Relaxed structures from a DFT study of an ordered monolayer of the carboxylic acid C7H6O2 (R-COOH → RCOO* + ½ H2, R = phenyl) on bare Ir(111)

They can include metastable forms, forms that only their symmetry keeps from distorting, and reference structures, such as a clean host or a free molecule. Many lattices were held, and may come from another functional. Learned potentials proposed many of the starting structures, and made any amorphous part.

A slab (14 C, 10 H, 24 Ir and 4 O atoms), relaxed in rev-vdW-DF2 with the first 12 atoms held:
52
Lattice="-1.3555 7.0432 0 -5.4218 0 0 0 0 30" pbc="T T F"
Ir -5.422 1.565 1
Ir -2.711 1.565 1
Ir -4.066 3.913 1
Ir -1.355 3.913 1
Ir -5.422 6.261 1
Ir -2.711 6.261 1
Ir -4.066 0.782 3.213
Ir -1.355 0.782 3.213
Ir -5.422 3.13 3.213
Ir -2.711 3.13 3.213
Ir -4.066 5.478 3.213
Ir -1.355 5.478 3.213
Ir -2.711 -0.001 5.42
Ir -4.055 2.357 5.444
Ir -1.366 2.357 5.444
Ir -5.421 4.687 5.434
Ir -1.365 7.04 5.405
Ir -2.711 4.695 5.485
Ir -5.4 1.541 7.569
Ir -5.444 6.28 7.568
Ir -2.714 1.543 7.658
Ir -4.084 3.908 7.655
Ir -1.338 3.911 7.657
Ir -2.703 6.286 7.655
O -4.275 3.94 9.739
O -1.138 3.888 9.739
O -2.687 1.334 9.76
O -2.729 6.503 9.76
C -2.033 0.395 10.336
C -5.418 3.917 10.318
C -2.034 0.396 11.821
C -5.419 3.918 11.801
H -1.992 3.138 11.932
H -3.425 4.7 11.938
H -3.964 1.351 11.962
H -1.459 6.485 11.967
C -3.128 0.924 12.52
C -1.127 3.48 12.499
C -4.291 4.358 12.502
C -2.296 6.914 12.522
C -3.132 0.911 13.913
C -1.122 3.475 13.891
C -4.303 4.37 13.894
C -2.292 6.935 13.915
H -1.993 3.113 14.431
H -3.436 4.736 14.437
H -3.986 1.327 14.451
H -1.437 6.522 14.455
C -2.034 0.403 14.612
C -5.425 3.924 14.593
H -2.033 0.407 15.705
H -5.428 3.928 15.687

A slab (14 C, 10 H, 24 Ir and 4 O atoms), relaxed in rev-vdW-DF2 with the first 12 atoms held:
52
Lattice="-8.1328 0 0 0 -4.6954 0 0 0 30" pbc="T T F"
Ir -5.422 -3.13 1
Ir -2.711 -3.13 1
Ir 0 -3.13 1
Ir -6.777 -0.783 1
Ir -4.066 -0.783 1
Ir -1.355 -0.783 1
Ir -6.777 -3.913 3.213
Ir -4.066 -3.913 3.213
Ir -1.355 -3.913 3.213
Ir -5.422 -1.565 3.213
Ir -2.711 -1.565 3.213
Ir 0 -1.565 3.213
Ir -6.795 -2.351 5.449
Ir -1.351 -2.358 5.426
Ir -4.067 -2.342 5.415
Ir -5.428 -0.005 5.414
Ir -2.704 -0.022 5.448
Ir -8.132 -0.009 5.487
Ir -5.4 -3.13 7.571
Ir -2.745 -3.144 7.574
Ir -0.006 -3.128 7.659
Ir -6.747 -0.785 7.661
Ir -4.067 -0.791 7.655
Ir -1.365 -0.798 7.66
O -0.197 -3.03 9.734
O -1.377 -1.073 9.739
O -6.517 -0.748 9.774
O -4.235 -0.609 9.756
C -0.88 -2.108 10.306
C -5.377 -0.579 10.331
H -3.978 -3.352 11.663
C -1.113 -2.256 11.765
C -5.369 -0.313 11.794
H -7.985 -3.997 11.944
H -2.445 -0.573 11.854
H -6.736 -1.915 12.212
C -4.585 -3.976 12.326
C -1.94 -1.346 12.433
C -0.472 -3.276 12.483
C -6.149 -1.106 12.64
C -4.609 -3.742 13.701
C -2.086 -1.426 13.816
C -0.612 -3.341 13.867
C -6.138 -0.891 14.016
H -4.023 -2.921 14.11
H -2.724 -0.706 14.331
H -0.1 -4.129 14.421
C -5.374 -4.547 14.547
C -1.41 -2.412 14.538
H -6.728 -1.542 14.665
H -5.373 -4.359 15.625
H -1.518 -2.467 15.625

A slab (14 C, 10 H, 24 Ir and 4 O atoms), relaxed in rev-vdW-DF2 with the first 12 atoms held:
52
Lattice="-1.3555 7.0432 0 -5.4218 0 0 0 0 30" pbc="T T F"
Ir -5.422 1.565 1
Ir -2.711 1.565 1
Ir -4.066 3.913 1
Ir -1.355 3.913 1
Ir -5.422 6.261 1
Ir -2.711 6.261 1
Ir -4.066 0.782 3.213
Ir -1.355 0.782 3.213
Ir -5.422 3.13 3.213
Ir -2.711 3.13 3.213
Ir -4.066 5.478 3.213
Ir -1.355 5.478 3.213
Ir -2.707 0.012 5.408
Ir -0.002 0.01 5.404
Ir -5.422 4.686 5.417
Ir -1.357 2.344 5.495
Ir -4.066 2.353 5.459
Ir -2.709 4.675 5.452
Ir -5.426 6.259 7.547
Ir -4.071 3.94 7.638
Ir -2.711 6.258 7.575
Ir -5.427 1.515 7.659
Ir -2.72 1.529 7.667
Ir -1.352 3.934 7.68
O -5.227 1.377 9.744
O -4.235 4.118 9.701
O -2.94 1.437 9.757
O -1.096 4.158 9.806
C -4.085 1.415 10.329
C -5.352 4.314 10.309
H -3.234 5.579 11.317
C -5.199 4.78 11.711
C -4.108 1.482 11.809
H -2.15 2.332 11.867
H -0.653 0.63 12.007
C -4.001 5.41 12.078
H -1.724 4.149 12.359
C -5.232 1.075 12.538
C -3.013 2.046 12.469
C -6.2 4.585 12.666
C -3.807 5.802 13.399
H -2.875 6.288 13.681
C -3.058 2.255 13.845
C -5.254 1.255 13.919
C -5.982 4.947 13.993
H -2.215 2.729 14.35
C -4.781 5.55 14.365
H -0.702 0.938 14.498
C -4.18 1.861 14.573
H -1.338 4.772 14.741
H -4.61 5.841 15.405
H -4.219 2.025 15.653

A slab (14 C, 10 H, 28 Ir and 4 O atoms), relaxed in rev-vdW-DF2 with the first 14 atoms held:
56
Lattice="-9.4882 -2.3477 0 0 -4.6954 0 0 0 30" pbc="T T F"
Ir -6.777 -5.478 1
Ir -4.066 -5.478 1
Ir -8.133 -3.13 1
Ir -5.422 -3.13 1
Ir -2.711 -3.13 1
Ir 0 -3.13 1
Ir -1.355 -0.783 1
Ir -8.133 -6.261 3.213
Ir -6.777 -3.913 3.213
Ir -4.066 -3.913 3.213
Ir -1.355 -3.913 3.213
Ir -5.422 -1.565 3.213
Ir -2.711 -1.565 3.213
Ir 0 -1.565 3.213
Ir -5.426 -4.696 5.428
Ir -2.7 -4.705 5.418
Ir -4.079 -2.358 5.419
Ir -1.352 -2.348 5.428
Ir -8.134 -4.696 5.452
Ir -0.004 -4.685 5.456
Ir -6.775 -2.336 5.456
Ir -4.039 -5.49 7.579
Ir -8.133 -3.108 7.587
Ir -2.741 -3.141 7.579
Ir -6.771 -5.464 7.672
Ir -5.408 -3.134 7.667
Ir -0.01 -3.118 7.673
Ir -1.372 -0.786 7.665
O -6.613 -5.294 9.765
O -5.408 -3.351 9.754
O -0.171 -2.945 9.769
O -1.378 -1.004 9.75
C -5.945 -4.361 10.336
C -0.85 -2.016 10.335
C -5.775 -4.444 11.809
C -1.047 -2.105 11.804
H -2.462 -5.167 11.865
H -4.358 -2.813 11.896
H -9.219 -6.137 12.017
H -7.1 -6.124 11.997
C -6.48 -5.409 12.539
C -4.915 -3.555 12.473
C -0.359 -3.074 12.546
C -1.919 -1.216 12.452
C -2.067 -1.279 13.835
C -6.369 -5.454 13.926
C -4.794 -3.618 13.859
C -0.497 -3.118 13.932
H -2.741 -5.275 14.333
H -4.13 -2.919 14.37
H -9.447 -6.222 14.506
H -6.922 -6.208 14.49
C -5.532 -4.554 14.589
C -1.345 -2.217 14.579
H -5.445 -4.59 15.679
H -1.453 -2.253 15.666

A slab (14 C, 10 H, 28 Ir and 4 O atoms), relaxed in rev-vdW-DF2 with the first 14 atoms held:
56
Lattice="-5.4218 -4.6954 0 1.3555 -7.0432 0 0 0 30" pbc="T T F"
Ir -4.066 -10.174 1
Ir -2.711 -7.826 1
Ir 0 -7.826 1
Ir -4.066 -5.478 1
Ir -1.355 -5.478 1
Ir -2.711 -3.13 1
Ir 0 -3.13 1
Ir -4.066 -8.608 3.213
Ir -1.355 -8.608 3.213
Ir -2.711 -6.261 3.213
Ir 0 -6.261 3.213
Ir -4.066 -3.913 3.213
Ir -1.355 -3.913 3.213
Ir 0 -1.565 3.213
Ir -2.709 -9.399 5.419
Ir -4.071 -7.041 5.395
Ir -1.351 -7.044 5.426
Ir 1.351 -7.041 5.444
Ir -2.693 -4.693 5.456
Ir 0.002 -4.71 5.457
Ir -1.368 -2.346 5.459
Ir -4.037 -10.161 7.645
Ir -2.739 -7.807 7.571
Ir -4.063 -5.517 7.598
Ir 0.019 -3.114 7.602
Ir 0.005 -7.83 7.663
Ir -1.355 -5.492 7.68
Ir -2.704 -3.138 7.672
O -3.838 -9.974 9.716
O -0.057 -7.66 9.744
O -1.287 -5.732 9.781
O -2.916 -3.067 9.777
C -2.701 -9.88 10.308
C -0.627 -6.68 10.339
H 0.731 -3.816 11.465
C -2.757 -9.441 11.721
C -0.483 -6.632 11.816
H -0.017 -0.746 11.8
H -2.277 -5.477 12.105
C -3.886 -8.736 12.171
H -2.168 -3.183 12.218
C 0.626 -7.242 12.424
C -1.412 -5.931 12.594
C -3.058 -2.677 12.6
C -3.964 -8.338 13.502
C 0.819 -7.114 13.797
C -1.806 -9.349 13.939
H 0.581 -3.092 13.852
C -1.225 -5.827 13.971
H -5.074 -5.208 14.264
C -2.934 -8.661 14.391
C -0.103 -6.405 14.572
H -1.956 -5.287 14.578
H -2.345 -2.531 14.63
H -3.004 -8.361 15.44
H 0.053 -6.301 15.648

A slab (14 C, 10 H, 28 Ir and 4 O atoms), relaxed in rev-vdW-DF2 with the first 14 atoms held:
56
Lattice="-9.4882 -2.3477 0 0 -4.6954 0 0 0 30" pbc="T T F"
Ir -6.777 -5.478 1
Ir -4.066 -5.478 1
Ir -8.133 -3.13 1
Ir -5.422 -3.13 1
Ir -2.711 -3.13 1
Ir 0 -3.13 1
Ir -1.355 -0.783 1
Ir -8.133 -6.261 3.213
Ir -6.777 -3.913 3.213
Ir -4.066 -3.913 3.213
Ir -1.355 -3.913 3.213
Ir -5.422 -1.565 3.213
Ir -2.711 -1.565 3.213
Ir 0 -1.565 3.213
Ir -5.441 -4.707 5.419
Ir -2.707 -4.689 5.414
Ir -6.782 -2.355 5.428
Ir -4.056 -2.355 5.417
Ir -1.348 -2.345 5.424
Ir -9.475 -7.038 5.453
Ir -8.141 -4.697 5.5
Ir -4.068 -5.483 7.589
Ir -5.386 -3.144 7.571
Ir -1.378 -0.785 7.576
Ir -6.752 -5.485 7.657
Ir -8.122 -3.119 7.674
Ir -2.729 -3.136 7.653
Ir -0.044 -3.121 7.689
O -6.695 -5.725 9.729
O -2.615 -3.157 9.737
O -0.333 -3.143 9.81
O -7.868 -2.993 9.761
C -7.161 -2.075 10.307
C -1.493 -3.181 10.357
H -5.364 -5.33 11.724
C -6.832 -2.22 11.748
C -1.587 -3.288 11.837
H -3.747 -3.238 11.853
H -8.232 -3.82 12.033
H -8.951 -5.726 12.118
C -5.886 -6.065 12.341
C -2.845 -3.324 12.461
C -7.496 -3.18 12.52
C -0.429 -3.388 12.615
C -5.633 -1.471 13.708
C -2.926 -3.458 13.845
C -7.247 -3.268 13.886
C -0.516 -3.525 13.999
H -4.89 -5.513 14.168
H -3.904 -3.468 14.327
H -7.783 -4.005 14.488
C -6.322 -2.408 14.484
H -9.093 -5.975 14.591
C -1.766 -3.56 14.618
H -6.129 -2.473 15.559
H -1.839 -3.671 15.703

A slab (14 C, 10 H, 32 Ir and 4 O atoms), relaxed in rev-vdW-DF2 with the first 16 atoms held:
60
Lattice="-10.8437 0 0 0 -4.6954 0 0 0 30" pbc="T T F"
Ir -8.133 -3.13 1
Ir -5.422 -3.13 1
Ir -2.711 -3.13 1
Ir 0 -3.13 1
Ir -9.488 -0.783 1
Ir -6.777 -0.783 1
Ir -4.066 -0.783 1
Ir -1.355 -0.783 1
Ir -9.488 -3.913 3.213
Ir -6.777 -3.913 3.213
Ir -4.066 -3.913 3.213
Ir -1.355 -3.913 3.213
Ir -8.133 -1.565 3.213
Ir -5.422 -1.565 3.213
Ir -2.711 -1.565 3.213
Ir 0 -1.565 3.213
Ir -10.842 -4.695 5.396
Ir -9.468 -2.356 5.431
Ir -4.075 -2.349 5.432
Ir -1.356 -2.347 5.396
Ir -8.124 -0.002 5.431
Ir -2.731 -0.008 5.431
Ir -5.425 -4.687 5.49
Ir -6.773 -2.34 5.489
Ir -2.652 -3.137 7.577
Ir -0.017 -3.141 7.601
Ir -9.547 -0.789 7.577
Ir -1.338 -0.793 7.601
Ir -8.174 -3.137 7.654
Ir -5.386 -3.11 7.662
Ir -6.814 -0.762 7.661
Ir -4.027 -0.789 7.654
O -8.206 -3.368 9.73
O -3.988 -1.023 9.729
O -7.021 -0.625 9.749
O -5.176 -2.972 9.752
C -7.748 -4.419 10.302
C -4.446 -2.073 10.303
H -9.745 -3.178 11.614
H -2.456 -0.818 11.608
C -8.142 -4.623 11.719
C -4.043 -2.278 11.717
H -5.518 -3.809 12.084
H -6.658 -1.45 12.08
C -9.226 -3.902 12.246
C -2.963 -1.549 12.241
C -4.701 -3.227 12.513
C -7.475 -0.872 12.512
C -9.629 -4.127 13.561
C -2.549 -1.774 13.553
C -4.303 -3.425 13.832
C -7.864 -1.071 13.834
H -10.479 -3.57 13.966
H -1.702 -1.212 13.954
H -4.821 -4.163 14.449
C -3.223 -2.702 14.353
H -7.339 -1.807 14.447
C -8.944 -0.352 14.359
H -2.903 -2.869 15.384
H -9.257 -0.519 15.393

A slab (14 C, 10 H, 32 Ir and 4 O atoms), relaxed in rev-vdW-DF2 with the first 16 atoms held:
60
Lattice="-8.1328 4.6954 0 -2.7109 -4.6954 0 0 0 30" pbc="T T F"
Ir -2.711 -3.13 1
Ir -6.777 -0.783 1
Ir -4.066 -0.783 1
Ir -1.355 -0.783 1
Ir -8.133 1.565 1
Ir -5.422 1.565 1
Ir -2.711 1.565 1
Ir -6.777 3.913 1
Ir -5.422 -1.565 3.213
Ir -2.711 -1.565 3.213
Ir -9.488 0.783 3.213
Ir -6.777 0.783 3.213
Ir -4.066 0.783 3.213
Ir -1.355 0.782 3.213
Ir -8.133 3.13 3.213
Ir -5.422 3.13 3.213
Ir -1.365 -2.36 5.424
Ir -6.771 -2.333 5.424
Ir -5.419 0.003 5.432
Ir -2.724 -0.006 5.429
Ir -6.778 2.362 5.429
Ir -8.134 4.692 5.432
Ir -4.056 -2.35 5.455
Ir -8.126 -0.008 5.456
Ir -1.372 -0.798 7.586
Ir -2.718 1.536 7.592
Ir -8.111 1.586 7.592
Ir -5.417 1.587 7.586
Ir -2.7 -3.139 7.661
Ir -6.764 -0.787 7.664
Ir -4.067 -0.782 7.665
Ir -6.779 3.914 7.667
O -2.629 -3.335 9.753
O -6.553 -0.738 9.758
O -4.268 -0.703 9.761
O -9.659 -0.642 9.765
C -5.413 -0.627 10.333
C -10.282 0.323 10.335
C -5.424 -0.35 11.792
C -10.498 0.226 11.801
H -3.333 0.196 11.86
H -7.234 2.833 11.903
H -2.991 -2.412 11.97
H -7.524 -0.801 11.992
C -4.255 0.085 12.437
C -2.826 -3.348 12.508
C -6.622 -0.474 12.513
C -7.578 3.703 12.468
C -4.289 0.391 13.797
C -7.829 3.615 13.836
C -3.065 -3.442 13.877
C -6.646 -0.175 13.874
H -3.381 0.743 14.293
H -3.418 -2.563 14.423
H -7.582 -0.277 14.43
H -7.678 2.663 14.35
C -0.148 0.04 14.542
C -5.481 0.258 14.516
H -0.345 -0.036 15.614
H -5.504 0.499 15.582

A slab (14 C, 10 H, 32 Ir and 4 O atoms), relaxed in rev-vdW-DF2 with the first 16 atoms held:
60
Lattice="-2.7109 9.3909 0 -5.4218 0 0 0 0 30" pbc="T T F"
Ir -5.422 1.565 1
Ir -2.711 1.565 1
Ir -4.066 3.913 1
Ir -1.356 3.913 1
Ir -5.422 6.261 1
Ir -2.711 6.261 1
Ir -6.777 8.608 1
Ir -4.066 8.608 1
Ir -4.066 0.782 3.213
Ir -1.355 0.782 3.213
Ir -5.422 3.13 3.213
Ir -2.711 3.13 3.213
Ir -6.777 5.478 3.213
Ir -4.066 5.478 3.213
Ir -5.422 7.826 3.213
Ir -2.711 7.826 3.213
Ir -0.002 0.009 5.43
Ir -4.078 2.348 5.416
Ir -1.359 2.349 5.427
Ir -5.432 4.699 5.45
Ir -4.062 7.034 5.434
Ir -5.425 9.384 5.396
Ir -2.703 4.697 5.456
Ir -6.774 7.028 5.461
Ir -2.733 1.535 7.586
Ir -4.048 3.883 7.584
Ir -6.769 8.623 7.601
Ir -4.077 8.635 7.591
Ir -5.416 1.558 7.674
Ir -1.353 3.889 7.672
Ir -5.408 6.267 7.672
Ir -2.715 6.267 7.666
O -2.904 6.34 9.749
O -5.553 1.713 9.774
O -1.338 3.656 9.76
O -5.191 6.264 9.759
C -0.814 2.638 10.34
C -4.046 6.335 10.331
C -1.039 2.511 11.802
H -2.727 3.857 11.789
C -4.038 6.411 11.813
H -7.569 7.448 11.894
H -5.926 5.386 12
H -4.831 1.125 12.087
C -2.092 3.216 12.404
C -5.1 5.853 12.539
C -2.968 7.025 12.479
C -5.642 1.673 12.572
C -2.323 3.084 13.772
C -5.868 1.559 13.943
C -5.077 5.889 13.933
C -2.971 7.089 13.871
H -3.152 3.625 14.233
H -7.567 7.578 14.391
H -5.223 0.916 14.546
C -1.495 2.261 14.543
H -5.891 5.427 14.496
C -4.019 6.516 14.599
H -1.672 2.163 15.617
H -4.008 6.554 15.691
